1. SrCo2O3 (Cmmm): PET-OMat-S (machine-learned potential) mean atomic volume 14 Å³/atom
2. InSiGe2C3N (Pm): DFT-LDA average electron effective mass 0.37 m0
3. Cu7Pb (Fm-3m): r2SCAN-L mean atomic volume 14 Å³/atom
4. AlTaO4 (Cmcm): r2SCAN meta-GGA bulk modulus B 106 GPa
5. Co3Pt5 (Pmm2): DFT (PBEsol) mean atomic volume 14 Å³/atom
6. TiSOCl6 (P-1), at 1 GPa: rev-vdW-DF2 average electron effective mass 2.17 m0
7. CrTi2NbN4 (R3m): MACE-MPA-0 (machine-learned potential) wavenumber of the lowest-lying optical phonon at the Brillouin zone centre (negative if imaginary) 109.3 cm⁻¹
8. Sr2MgGeN (P2_1/m): DFT (PBEsol) wavenumber of the lowest-lying optical phonon at the Brillouin zone centre (negative if imaginary) 46.04 cm⁻¹
9. Pd3Au2Ga2 (C2/m), ε_[001] = -2%, uniaxial: PET-OMAD-S (machine-learned potential) (remark: doubtful: it relaxed to a cell whose proportions differ from the given one's by over 8%) mean atomic volume 15 Å³/atom
10. H8TiN2F6 (P-3m1), at 3 GPa: DD-r2SCANH computed Eg^dir 10.19 eV, median photon energy of the optical transitions 18.70 eV
11. NbCr3Al2C2 (P3m1): PET-OMat-S (machine-learned potential) stiffness matrix element C44 118.7 GPa, ν_VRH 0.227, speed of sound (longitudinal, polycrystalline) 7.291 km/s, polycrystalline transverse sound velocity 4.335 km/s, elastic-constant Debye temperature TD 621.6 K
12. YInCl6 (C2): vdW-DF-cx mean atomic volume 28 Å³/atom